First-principles data

At the r2SCAN level, an In atom (bonded to 5 O; 3.96 Å from the defect) at an O vacancy holding one H (charge +1; as H on metal; the missing O was bonded to 1 In, 1 Ga and 1 Zn; nearest metals Ga at 1.8 Å, In at 2.3 Å, Zn at 2.6 Å, Ga at 3.3 Å and Zn at 3.5 Å) in amorphous 2:1:1 indium-gallium-zinc oxide (remark: such values missed their lab check, which had only other elements; a learned potential made the glass) shows a ¹¹⁵In C_Q of -348 MHz and an asymmetry parameter of the nuclear quadrupole interaction of 0.28. At the HSE06 (relaxed in HSE06) level, a-In-Ga-Zn-O (In:Ga:Zn = 2:3:1) containing an O_i defect (site average) (remark: a learned potential made the glass; not checked against measurements, and a related check on crystals missed) shows an effective correlation energy U of -0.77 eV. According to r2SCAN + Boltzmann transport with a constant mean free path, YCoSi2 (Cmcm, no. 63) (after r2SCAN structural relaxation, unit cell with c < a < b) (remark: not checked against measurements) has a transverse orbital magnetoresistance ratio averaged over three axes for field times mean free path of 100 T nm of 1.2 %, a transverse orbital magnetoresistance ratio averaged over three axes for field times mean free path of 1000 T nm of 36 %, an ordinary (orbital) longitudinal magnetoresistance averaged over three axes at a field–mean-free-path product of 100 T nm of 0.61 % and an ordinary (orbital) longitudinal magnetoresistance averaged over three axes at a field–mean-free-path product of 1000 T nm of 15 %. At the optB88-vdW//r2SCAN+rVV10 level, a full inhibitor layer of diethyl disulfide (bound by Et2S2 → 2 C2H5S*) on clean W(110) surface (in-plane cell area 1.48 nm², areal density of 2.7 molecules/nm²) (remark: r2SCAN+rVV10 missed its lab check on layers' densities and losses) shows a mean per-molecule reaction energy (ΔE) of -4.64 eV and a ΔEr of re-attaching the weakest-held molecule of -4.10 eV. According to HSE06, a-In-Ga-Zn-O (In:Ga:Zn = 5:1:3) containing an O_i defect (at a site where it rests at charge 0 as a peroxide ion, with O bonded to Ga at 1.92 Å, In at 2.46 Å, In at 2.61 Å, and O bonded to Zn at 2.11 Å, In at 2.15 Å, Fermi level at the conduction band minimum, against ½O2) (remark: a learned potential made the glass; not checked against measurements, and a related check on crystals missed; one site in one model) has a defect formation energy E^f[X^q] for q = 0 of 1.02 eV and a defect formation energy E^f[X^q] for q = -2 of -0.50 eV. At the r2SCAN-D4//ωB97X-D3(BJ) level, the gas-phase dissociative ionization e⁻ + α-terpinene → C10H15⁺ (SMILES C[C](C)C1=CC=C(C)CC1) + H + 2 e⁻ (parent molecule: 1-isopropyl-4-methyl-1,3-cyclohexadiene) shows a reaction threshold energy from thermochemistry at 0 K of 9.04 eV. According to harmonic transition-state theory on r2SCAN+rVV10//rev-vdW-DF2, the elementary step *Al(acac)I → *AlI + *acac over Al/Ir-terminated IrAl(110) (acac: acetylacetonate) (remark: the same calculation in rev-vdW-DF2 missed its lab check on barriers; DFT didn't follow the whole path) has a decadic logarithm of the forward rate coefficient in s⁻¹ at 200 °C of -3.2, a decadic logarithm of the forward rate coefficient in s⁻¹ at 300 °C of -0.3, a decadic logarithm of the forward rate coefficient in s⁻¹ at 400 °C of 1.7 and a 300 °C reverse rate constant per site at unit coverages, log10(k/s⁻¹) of 7.5. According to HISS, an O vacancy in amorphous In-Ga-Zn oxide (In:Ga:Zn = 1:1:2) (162-atom sample no. 1, Fermi level at the conduction band minimum, against ½O2) (remark: a learned potential made the glass; not checked against measurements; corrected for the glass's own relaxation) has a combined formation (lowest) and long-range migration energy, E_f + Eb, in the +2 charge state of 4.96 eV.